DFT results

| crystal | space group | theory | CIE L* | a* coordinate in CIELAB color space | yellowness (b*) | C*_ab |
|---|---|---|---|---|---|---|
| BaSrGa2Si2 | P-3m1 | r2SCAN | 69 | -5 | -2 | 5 |
| AuZn6Ga12 | R-3, rhombohedral | r2SCAN | 92 | 0.00 | 0.00 | 0.00 |
| Y6HfS8 | Fm-3m | r2SCAN | 70 | 7 | 46 | 47 |
| YZr2Cu | Immm | r2SCAN | 79 | -1 | 0.00 | 1 |
| CaHfZrIr2 | I-4m2, tetragonal | r2SCAN | 71 | -1 | 1 | 2 |
| Sr2Pd2Bi3 | Cmcm | r²SCAN+rVV10 | 76 | 2 | 8 | 8 |
| La2Pd5Zn5 | Pmmm, orthorhombic | r2SCAN | 77 | 4 | 7 | 8 |
| ScMgRhIr | F-43m, cubic | r2SCAN | 79 | -1 | 13 | 13 |
| Sc3N2 | P-3m1 | r2SCAN | 69 | 3 | 26 | 27 |
| TiNb4Rh5 | P4/mmm, tetragonal | r2SCAN | 82 | 0.00 | 3 | 3 |
| ErOsB4 | Pbam, orthorhombic | r2SCAN | 69 | 1 | -2 | 2 |
| MgIrB4 | Pbam, orthorhombic | r2SCAN | 69 | -3 | 3 | 4 |
| BaNi2In5 | Immm, orthorhombic | r2SCAN | 77 | 3 | -4 | 5 |
| CaNiIrP2 | I-4m2, tetragonal | r2SCAN | 75 | -3 | 8 | 8 |
| NbVW6 | P4/mmm, tetragonal | r2SCAN | 79 | 2 | 2 | 3 |
| VRhPt | Cmcm, orthorhombic | r2SCAN | 85 | -2 | 1 | 2 |
| TiNb3Al4 | Pmn21, orthorhombic | r2SCAN | 78 | 1 | 1 | 1 |
| V6PdSn | Pm-3 | r2SCAN | 82 | 0.00 | 3 | 3 |
| Ti2Ni2Sn | Cmmm, orthorhombic | r2SCAN | 78 | 3 | -2 | 3 |
| CaRhZn4 | Pmma, orthorhombic | r2SCAN | 85 | -2 | 15 | 15 |
| La2AuZn3 | Pmm2, orthorhombic | r2SCAN | 83 | -4 | 10 | 10 |
| PdAg6Au5 | Immm | r2SCAN | 86 | 1 | 18 | 18 |
| Ag3Al5 | Amm2, orthorhombic | r2SCAN | 90 | 1 | 1 | 2 |
| Sr3Pt3Zn | Cmcm, orthorhombic | r2SCAN | 71 | 2 | 4 | 4 |